{"formula": "amorphous Hf48Al28Si24 oxide", "xc": "r2SCAN+rVV10", "remark": "a learned potential made the glass; this method failed its lab check; its conductivities tend to be low", "Allen-Feldman thermal conductivity (600 K) [W/(m K)]": 0.931}
{"formula": "amorphous Sn12Ge22Te66 (at.%)", "xc": "r2SCAN+rVV10", "remark": "a learned potential made the glass; this method failed its lab check; its conductivities tend to be low", "Allen-Feldman thermal conductivity (100 K) [W/(m K)]": 0.141, "Allen-Feldman thermal conductivity (150 K) [W/(m K)]": 0.146, "Allen-Feldman thermal conductivity (200 K) [W/(m K)]": 0.148, "Allen-Feldman thermal conductivity (250 K) [W/(m K)]": 0.149, "Allen-Feldman thermal conductivity (400 K) [W/(m K)]": 0.150, "Allen-Feldman thermal conductivity (500 K) [W/(m K)]": 0.150}
{"formula": "amorphous Ge34Si35Te31 (at.%)", "xc": "r2SCAN+rVV10", "remark": "a learned potential made the glass; this method failed its lab check; its conductivities tend to be low", "Allen-Feldman thermal conductivity (100 K) [W/(m K)]": 0.167, "Allen-Feldman thermal conductivity (150 K) [W/(m K)]": 0.182, "Allen-Feldman thermal conductivity (200 K) [W/(m K)]": 0.189, "Allen-Feldman thermal conductivity (250 K) [W/(m K)]": 0.193, "Allen-Feldman thermal conductivity (400 K) [W/(m K)]": 0.197, "Allen-Feldman thermal conductivity (500 K) [W/(m K)]": 0.198}
{"formula": "amorphous Si0.89Zr0.11ON0.67", "xc": "r2SCAN+rVV10", "remark": "a learned potential made the glass; this method failed its lab check; its conductivities tend to be low", "Allen-Feldman thermal conductivity (100 K) [W/(m K)]": 0.423, "Allen-Feldman thermal conductivity (150 K) [W/(m K)]": 0.628, "Allen-Feldman thermal conductivity (200 K) [W/(m K)]": 0.779, "Allen-Feldman thermal conductivity (250 K) [W/(m K)]": 0.892, "Allen-Feldman thermal conductivity (400 K) [W/(m K)]": 1.10, "Allen-Feldman thermal conductivity (500 K) [W/(m K)]": 1.17}
{"formula": "amorphous Y2O3–HfO2 (86.9 mol% Y2O3, 13.1 mol% HfO2)", "xc": "r2SCAN+rVV10", "remark": "a learned potential made the glass; this method failed its lab check; its conductivities tend to be low", "Allen-Feldman thermal conductivity (600 K) [W/(m K)]": 1.04}
{"formula": "amorphous TiO2–ZrO2 (62 mol% TiO2, 38 mol% ZrO2)", "xc": "r2SCAN+rVV10", "remark": "a learned potential made the glass; this method failed its lab check; its conductivities tend to be low", "Allen-Feldman thermal conductivity (100 K) [W/(m K)]": 0.506, "Allen-Feldman thermal conductivity (150 K) [W/(m K)]": 0.746, "Allen-Feldman thermal conductivity (200 K) [W/(m K)]": 0.921, "Allen-Feldman thermal conductivity (250 K) [W/(m K)]": 1.05, "Allen-Feldman thermal conductivity (400 K) [W/(m K)]": 1.25, "Allen-Feldman thermal conductivity (500 K) [W/(m K)]": 1.31}
{"formula": "amorphous TiO2–La2O3 (92.5 mol% TiO2, 7.5 mol% La2O3)", "xc": "r2SCAN+rVV10", "remark": "a learned potential made the glass; this method failed its lab check; its conductivities tend to be low", "Allen-Feldman thermal conductivity (600 K) [W/(m K)]": 1.28}
{"formula": "amorphous Hf0.53Al0.34Sr0.13O0.75N0.64", "xc": "r2SCAN+rVV10", "remark": "a learned potential made the glass; this method failed its lab check; its conductivities tend to be low", "Allen-Feldman thermal conductivity (600 K) [W/(m K)]": 0.826}
{"formula": "amorphous Al2O3–ZrO2–MgO (44.9 mol% Al2O3, 34.8 mol% ZrO2, 20.3 mol% MgO)", "xc": "r2SCAN+rVV10", "remark": "a learned potential made the glass; this method failed its lab check; its conductivities tend to be low", "Allen-Feldman thermal conductivity (600 K) [W/(m K)]": 1.49}
{"formula": "amorphous Ge17Sb27Se56 (at.%)", "xc": "r2SCAN+rVV10", "remark": "a learned potential made the glass; this method failed its lab check; its conductivities tend to be low", "Allen-Feldman thermal conductivity (600 K) [W/(m K)]": 0.160}
{"formula": "amorphous In46Ga28Zn20Zr6 oxide", "xc": "r2SCAN+rVV10", "remark": "a learned potential made the glass; this method failed its lab check; its conductivities tend to be low", "Allen-Feldman thermal conductivity (100 K) [W/(m K)]": 0.454, "Allen-Feldman thermal conductivity (150 K) [W/(m K)]": 0.594, "Allen-Feldman thermal conductivity (200 K) [W/(m K)]": 0.688, "Allen-Feldman thermal conductivity (250 K) [W/(m K)]": 0.752, "Allen-Feldman thermal conductivity (400 K) [W/(m K)]": 0.850, "Allen-Feldman thermal conductivity (500 K) [W/(m K)]": 0.879}
{"formula": "amorphous Ga23Te7Se70 (at.%)", "xc": "r2SCAN+rVV10", "remark": "a learned potential made the glass; this method failed its lab check; its conductivities tend to be low", "Allen-Feldman thermal conductivity (100 K) [W/(m K)]": 0.140, "Allen-Feldman thermal conductivity (150 K) [W/(m K)]": 0.149, "Allen-Feldman thermal conductivity (200 K) [W/(m K)]": 0.152, "Allen-Feldman thermal conductivity (250 K) [W/(m K)]": 0.154, "Allen-Feldman thermal conductivity (400 K) [W/(m K)]": 0.156, "Allen-Feldman thermal conductivity (500 K) [W/(m K)]": 0.157}
{"formula": "amorphous Si89Ge11 oxide", "xc": "r2SCAN+rVV10", "remark": "a learned potential made the glass; this method failed its lab check; its conductivities tend to be low", "Allen-Feldman thermal conductivity (100 K) [W/(m K)]": 0.449, "Allen-Feldman thermal conductivity (150 K) [W/(m K)]": 0.612, "Allen-Feldman thermal conductivity (200 K) [W/(m K)]": 0.722, "Allen-Feldman thermal conductivity (250 K) [W/(m K)]": 0.801, "Allen-Feldman thermal conductivity (400 K) [W/(m K)]": 0.942, "Allen-Feldman thermal conductivity (500 K) [W/(m K)]": 0.994}
{"formula": "amorphous Si0.82Al0.18O1.32N0.39", "xc": "r2SCAN+rVV10", "remark": "a learned potential made the glass; this method failed its lab check; its conductivities tend to be low", "Allen-Feldman thermal conductivity (600 K) [W/(m K)]": 1.24}
{"formula": "amorphous La2O3–HfO2–Al2O3 (29.5 mol% La2O3, 48.5 mol% HfO2, 22 mol% Al2O3)", "xc": "r2SCAN+rVV10", "remark": "a learned potential made the glass; this method failed its lab check; its conductivities tend to be low", "Allen-Feldman thermal conductivity (100 K) [W/(m K)]": 0.375, "Allen-Feldman thermal conductivity (150 K) [W/(m K)]": 0.517, "Allen-Feldman thermal conductivity (200 K) [W/(m K)]": 0.621, "Allen-Feldman thermal conductivity (250 K) [W/(m K)]": 0.695, "Allen-Feldman thermal conductivity (400 K) [W/(m K)]": 0.811, "Allen-Feldman thermal conductivity (500 K) [W/(m K)]": 0.846}
{"formula": "amorphous Si38Se62", "xc": "r2SCAN+rVV10", "remark": "a learned potential made the glass; this method failed its lab check; its conductivities tend to be low", "Allen-Feldman thermal conductivity (600 K) [W/(m K)]": 0.183}